First-principles data

cubic boron arsenide, As_B-H_i pair, charge -1, atom: As with 3 B at 2.03 to 2.05 Å and 1 As at 2.59 Å, bonded to the defect's own As by r2SCAN ΔSCF (remark: such values missed their lab check; one k-point can split like atoms by about 0.3 eV; less sure, as charge may have moved towards the hole) => core-level As 3d binding-energy shift (relative to the perfect crystal) -1.23 eV, final-state (screening) part of the As 3d shift (relative to the perfect crystal) -0.31 eV